Simulation summary

## slab model of the tetragonal HfO2 (112) surface (P42/nmc, free-standing, 5 cation layers), indices based on a 3.6 × 3.6 × 5.2 Å unit cell, bare surfaces, symmetry preserved
r²SCAN+rVV10 results
remark: not checked against measurements; keeps its phase only while its symmetry is held
mean metal–ligand bond distance ⟨d⟩ in metal layer 1 numbered from the surface and averaged over the two faces: 2.089 Å
mean metal–ligand bond distance ⟨d⟩ in metal layer 2 numbered from the surface and averaged over the two faces: 2.136 Å
mean metal–ligand bond distance ⟨d⟩ in metal layer 3 numbered from the surface and averaged over the two faces: 2.175 Å

## freestanding Hf0.5Zr0.5O2 membrane with (001) faces and 6 cation layers, derived from the polar oIII polymorph (Pca2_1), polar axis c, Hf and Zr in alternate planes, with 1 × (O added as a peroxide) on each face per 26 Å² cell, faces named by its polarization as cut
r²SCAN+rVV10 results
remark: not checked against measurements; the film left that phase as it relaxed, and what it became depends on the search
avg. bond length (cation layer no. 1 from the +P surface): 2.111 Å
avg. bond length (cation layer no. 2 from the +P surface): 2.126 Å
avg. bond length (cation layer no. 3 from the +P surface): 2.127 Å
avg. bond length (cation layer no. 4 from the +P surface): 2.127 Å
avg. bond length (cation layer no. 5 from the +P surface): 2.126 Å
avg. bond length (cation layer no. 6 from the +P surface): 2.111 Å

## slab model of the tetragonal ZrO2 (110) surface (P42/nmc, free-standing, 12 cation layers), Miller indices referred to a 3.6 × 3.6 × 5.2 Å cell, clean surface
r²SCAN+rVV10 results
remark: not checked against measurements; it may have no barrier to the lower form; only metastable
mean metal–ligand bond distance ⟨d⟩ in metal layer 1 numbered from the surface and averaged over the two faces: 2.059 Å
mean metal–ligand bond distance ⟨d⟩ in metal layer 2 numbered from the surface and averaged over the two faces: 2.133 Å
mean metal–ligand bond distance ⟨d⟩ in metal layer 3 numbered from the surface and averaged over the two faces: 2.171 Å
mean metal–ligand bond distance ⟨d⟩ in metal layer 4 numbered from the surface and averaged over the two faces: 2.170 Å
mean metal–ligand bond distance ⟨d⟩ in metal layer 5 numbered from the surface and averaged over the two faces: 2.163 Å
mean metal–ligand bond distance ⟨d⟩ in metal layer 6 numbered from the surface and averaged over the two faces: 2.157 Å